Computed values

dried amorphous SiO2, with strained, exposed Si and 1.4 free OH per nm², surface Si atom (bonded to 4 O, and to N of the adsorbate; 1.5 Å below the adsorbate-free surface's top heavy atom) beside intact adsorbed benzotriazole, coverage 0.69 per nm² / HSE06 ΔSCF on r²SCAN+rVV10 geometries (remark: its lab check passed, but had no case like this; one small patch, and a learned potential made the glass; the surface is metastable, as it has a lower form) / core-level Si 2p3/2 binding energy (from the vacuum level of the adsorbate-free surface, calibrated to one measured line) 109.31 eV / core-level Si 2p3/2 binding-energy shift (relative to the substrate's own line) 0.46 eV
gaseous SiHBrI2, name: bromodiiodosilane / ωB97M-V//ωB97X-D3(BJ) / vertical ionization energy 9.68 eV